{"formula": "the reaction Ti(CH3)Cl3* + Al* → Ti(CH3)Cl2* + AlCl* on Al-terminated Al3Ti(110)", "xc": "rev-vdW-DF2", "remark": "this method missed its lab check", "activation energy relative to the separately adsorbed reactants [eV]": 0.71}
{"formula": "Ta(CH3)3Cl2* + H* → Ta(CH3)3Cl* + HCl* on TaSi2(10-12) (Si termination, precovered with 13.8 H per nm²)", "case": "lateral cell area: 1.53 nm²", "xc": "r2SCAN+rVV10//rev-vdW-DF2", "remark": "the same calculation in rev-vdW-DF2 missed its lab check on clean surfaces' barriers; the surface itself rearranges; the layer rearranges into a higher form than its reference, and a lower one may exist", "activation energy relative to the separately adsorbed reactants [eV]": 2.22}
{"formula": "the reaction CH2CCH* + O* → CHCCH* + OH* on Ir(100)", "xc": "RPBE//rev-vdW-DF2", "activation energy relative to the separately adsorbed reactants [eV]": 1.04}
{"formula": "the reaction Ni(tmeda)Cl2* + AlH3* → Ni(tmeda)Cl* + AlH3Cl* on Al-terminated Ni2Al3(10-11)", "case": "tmeda: tetramethylethylenediamine", "xc": "r2SCAN+rVV10//rev-vdW-DF2", "remark": "the same calculation in rev-vdW-DF2 missed its lab check; an earlier saddle may be higher", "activation energy relative to the separately adsorbed reactants [eV]": 0.73}
{"formula": "HI* + O* → OH* + I* on the Mo/Si-terminated (110) surface of tetragonal MoSi2", "xc": "optB88-vdW//rev-vdW-DF2", "remark": "the same calculation in rev-vdW-DF2 missed its lab check; the top lies below the separated reactants or products", "activation energy relative to the separately adsorbed reactants [eV]": -0.02}
{"formula": "the reaction Ru(dmbd)(CO)3* + O* → Ru(CH3C(CH)C(CH2)CH3)(CO)3* + OH* on Ru(10-15)", "case": "dmbd: 2,3-dimethylbutadiene", "xc": "RPBE//rev-vdW-DF2", "remark": "the barrier may be far too high, as the path may not begin at the reactant's lowest pose", "activation energy relative to the separately adsorbed reactants [eV]": 1.68}
{"formula": "reaction Zr(CH3CH(CH2)CH3)CpCl2* + H* → ZrCpCl2* + CH3CH(CH3)CH3* on Al-terminated D023-ZrAl3(110)", "xc": "r2SCAN+rVV10//rev-vdW-DF2", "remark": "the same calculation in rev-vdW-DF2 missed its lab check", "activation energy relative to the separately adsorbed reactants [eV]": 0.72}
{"formula": "the reaction Mo(C6H6)2* + O* → Mo(C6H6)* + cyclo[CH(O)CHCHCHCHCH]* on Mo(111)", "xc": "optB88-vdW//rev-vdW-DF2", "remark": "the same calculation in rev-vdW-DF2 missed its lab check; the path may rise further; only an estimate, as no saddle converged", "activation energy relative to the separately adsorbed reactants [eV]": 0.78}
{"formula": "reaction Mo(NH2)Cp2* + H* → Mo(NH2)(Cp)* + CpH* on Mo/N-terminated β-Mo2N(001)", "xc": "RPBE//rev-vdW-DF2", "remark": "an adsorbate's ring lies on the surface, and has nearly left its metal; only an estimate, as no saddle converged", "activation energy relative to the separately adsorbed reactants [eV]": 1.63}
{"formula": "elementary step AlH3(ads) + CuI(ads) → AlH3I(ads) + Cu(ads) on η2-CuAl(001) (Al/Cu termination, axes b < c < a)", "xc": "optB88-vdW//rev-vdW-DF2", "remark": "the same calculation in rev-vdW-DF2 missed its lab check", "activation energy relative to the separately adsorbed reactants [eV]": 0.75}
{"formula": "surface reaction RuH(ads) + H(ads) → Ru(ads) + H2(ads) on RuAl(110), Al/Ru-terminated", "xc": "rev-vdW-DF2", "remark": "this method missed its lab check; the path's real top is probably higher; only an estimate, as no saddle converged", "activation energy relative to the separately adsorbed reactants [eV]": 0.93}
{"formula": "reaction of adsorbed Al(CH3)2 with adsorbed NiCl2 to form adsorbed Al(CH3)2Cl and NiCl on Ni(111)", "xc": "optB88-vdW//rev-vdW-DF2", "remark": "the same calculation in rev-vdW-DF2 missed its lab check; only an estimate, as no saddle converged", "activation energy relative to the separately adsorbed reactants [eV]": 0.34}
{"formula": "reaction H2* + Cl* → HCl* + H* on Si-terminated HfSi(210) (axes b < c < a)", "xc": "RPBE//rev-vdW-DF2", "remark": "freeing the products takes more than this barrier; a reactant or product has no intact minimum", "activation energy relative to the separately adsorbed reactants [eV]": 1.55}
{"formula": "NH3* + F* → NH2* + HF* at the Si-terminated (021) facet of ZrSi2, Miller indices referred to axes c < a < b", "xc": "rev-vdW-DF2", "remark": "this method missed its lab check", "activation energy relative to the separately adsorbed reactants [eV]": 1.04}
{"formula": "the reaction Rh(EtCp)* + O* → Rh(cyclo[C(CHCH3)CHCHCHCH])* + OH* on Rh(100)", "xc": "rev-vdW-DF2", "remark": "this method missed its lab check; the barrier may be too low, as DFT didn't follow the whole path", "activation energy relative to the separately adsorbed reactants [eV]": 0.93}
{"formula": "the reaction Hf(CH3)(NH2)Cp2* + H* → Hf(NH2)Cp2* + CH4* on Hf/N-terminated HfN(100)", "xc": "rev-vdW-DF2", "remark": "this method missed its lab check", "activation energy relative to the separately adsorbed reactants [eV]": 1.82}